{"formula": "amorphous In-Ga-Zn oxide (In:Ga:Zn = 1:3:2)", "case": "O atom (neighbours Ga at 1.90 Å (which has 4 O), Ga at 2.04 Å (5 O), Zn at 2.05 Å (4 O); 2.38 Å from the defect) at an O vacancy (charge +2; the missing O was bonded to 2 In, 1 Ga and 1 Zn; nearest metals In at 2.1 Å, Ga at 2.2 Å, Zn at 2.5 Å, Zn at 3.6 Å and In at 3.6 Å)", "xc": "HSE06 on r2SCAN geometries", "remark": "such values missed their lab check; a learned potential made the glass", "oxygen-17 quadrupolar coupling C_Q [MHz]": -4.14, "ηQ": 0.53}
{"formula": "a-GaZnO (Ga:Zn = 1:5)", "case": "O atom (bonded to 4 Zn; 3.65 Å from the defect) at interstitial H (charge -1; as a hydroxyl; nearest metals Zn at 2.4 Å, Zn at 2.4 Å, Zn at 2.6 Å, Zn at 2.6 Å and Zn at 2.7 Å)", "xc": "HSE06 on r2SCAN geometries", "remark": "such values missed their lab check; a learned potential made the glass; metals trap two of the electrons, and in HSE06 such forms are almost never as stable as charge +1; includes a lasting rearrangement of the glass; the sign means little, as η is near 1", "oxygen-17 quadrupolar coupling C_Q [MHz]": -2.64}
{"formula": "amorphous InGaZnO4 quenched at 3 K/ps", "case": "O atom (bonded to 2 Ga and 2 Zn; 3.50 Å from the defect) at interstitial H (charge -1; as H on metal; nearest metals Zn at 1.6 Å, Zn at 1.8 Å, Ga at 3.0 Å, Zn at 3.4 Å and Zn at 3.4 Å)", "xc": "HSE06 on r2SCAN geometries", "remark": "such values missed their lab check; a learned potential made the glass; usually not the lowest form at this charge; includes a lasting rearrangement of the glass; the sign means little, as η is near 1", "oxygen-17 quadrupolar coupling C_Q [MHz]": 3.28}
{"formula": "amorphous In-Ga-Zn oxide (In:Ga:Zn = 10:1:1)", "case": "O atom (bonded to 3 In and 1 Zn at 1.92 to 2.19 Å), defect-free, quenched sample 4", "xc": "r2SCAN with semicore states", "remark": "such values missed their lab check; a learned potential made the glass; the sign means little, as η is near 1", "oxygen-17 quadrupolar coupling C_Q [MHz]": 2.53}
{"formula": "a-InZnO (In:Zn = 1:1)", "case": "O atom (bonded to 2 In and 2 Zn at 1.95 to 2.23 Å), no defects, quench #1", "xc": "LAK on r2SCAN geometries", "remark": "such values missed their lab check; a learned potential made the glass", "oxygen-17 quadrupolar coupling C_Q [MHz]": -1.84}
{"formula": "amorphous Ga2O3 (a-Ga2O3)", "case": "O atom (bonded to 4 Ga at 1.96 to 2.28 Å), no defects, quench #1", "xc": "LAK on r2SCAN geometries", "remark": "such values missed their lab check; a learned potential made the glass", "oxygen-17 quadrupolar coupling C_Q [MHz]": 2.43}
{"formula": "amorphous In-Ga-Zn-O (In:Ga:Zn = 5:1:6)", "case": "O atom (neighbours Zn at 1.95 Å (which has 4 O), Zn at 1.99 Å (4 O), Zn at 2.11 Å (5 O), In at 2.16 Å (6 O); 3.24 Å from the defect) at an O vacancy holding one H (charge +1; as H on metal; the missing O was bonded to 2 In and 2 Zn; nearest metals Zn at 2.2 Å, In at 2.2 Å, Zn at 2.6 Å, Zn at 2.6 Å and In at 2.7 Å)", "xc": "HSE06 on r2SCAN geometries", "remark": "such values missed their lab check; a learned potential made the glass", "oxygen-17 quadrupolar coupling C_Q [MHz]": 3.55, "ηQ": 0.56}
{"formula": "amorphous In-Ga-Zn-O (In:Ga:Zn = 3:1:2)", "case": "O atom (bonded to 4 Zn; 3.00 Å from the defect) at interstitial H (charge -1; as a hydroxyl; nearest metals Zn at 2.4 Å, Zn at 2.4 Å, Zn at 2.5 Å, In at 2.8 Å and In at 2.9 Å)", "xc": "DFT (r2SCAN)", "remark": "such values missed their lab check; a learned potential made the glass; metals trap two of the electrons, and in HSE06 such forms are almost never as stable as charge +1", "oxygen-17 quadrupolar coupling C_Q [MHz]": -1.37, "ηQ": 0.58}